Computed values

Y(0001) on Ti-ended TiB2(0001) (aluminium diboride structure)
functional: r²SCAN+rVV10
work of separation: 3.25 J/m^2
interfacial work of adhesion (bounded above by 2γ of the metal): 2.42 J/m^2
contact angle (CA): 0 deg
equilibrium interfacial distance d_0: 2.79 Å